First-principles data

According to DD-PBE0 on HSE06 geometries, Rh on Hf's site in monoclinic HfO2 in P21/c (charge 0, spin 1/2, about C1 symmetry, nucleus: O with 3 Hf at 2.08 to 2.13 Å, 2.67 Å from the atom with the most spin) has an a_iso(¹⁷O) of -19.0 MHz, an electron–nuclear dipolar coupling constant T for ¹⁷O (A∥ = A_iso + 2T) of -10.7 MHz, a ¹⁷O nuclear quadrupole coupling e²Qq/h of 0.99 MHz and a net spin within the atom's Voronoi cell of 0.064 electrons.
At the PBEsol on HSE06 geometries level, a manganese atom occupying a zirconium lattice site in monoclinic zirconium(IV) oxide (charge -2, spin 5/2, about C1 symmetry, nucleus: O with 2 Zr at 1.98 to 2.07 Å and 1 Mn at 2.12 Å, 2.12 Å from the atom with the most spin) shows an a_iso(¹⁷O) of -7.75 MHz, an electron–nuclear dipolar coupling constant T for ¹⁷O (A∥ = A_iso + 2T) of -0.97 MHz, a ¹⁷O nuclear quadrupole coupling e²Qq/h of -0.96 MHz and a net spin within the atom's Voronoi cell of 0.059 electrons.
According to HSE06, interstitial W in α-Al2O3 in R-3c (charge +2, spin 1, about S6 symmetry, nucleus: O with 4 Al at 1.86 to 1.97 Å, 4.26 Å from the atom with the most spin, mean of 6 alike) has an a_iso(¹⁷O) of -0.60 MHz, an electron–nuclear dipolar coupling constant T for ¹⁷O (A∥ = A_iso + 2T) of -0.24 MHz, a ¹⁷O nuclear quadrupole coupling e²Qq/h of 2.22 MHz, a quadrupolar asymmetry parameter ηQ of 0.78, a net spin within the atom's Voronoi cell of 0.002 electrons and an atomic p spin population ρp (PAW sphere) of 0.001 electrons.